Computed values

amorphous multicomponent oxide with In, Ga and Zn cations in a mole ratio of 1:4:1, O atom (bonded to 1 In and 2 Ga; to 2 In and 2 Ga without the defect; 2.19 Å from the defect) at an O vacancy (charge +2; the missing O was bonded to 2 Ga and 1 Zn; nearest metals Ga at 2.0 Å, Ga at 2.3 Å, Ga at 2.6 Å, Zn at 2.7 Å and In at 3.4 Å) by r²SCAN (remark: not checked against measurements; a learned potential made the glass; includes a lasting rearrangement of the glass; without the cell's charged background, about 0.2 eV higher per unit of positive charge; with the core hole its sign may differ) => initial-state O 1s binding-energy shift (relative to its element's mean in the defect-free film) 0.63 eV, initial-state O 1s binding-energy shift (relative to the same atom without the defect) 0.33 eV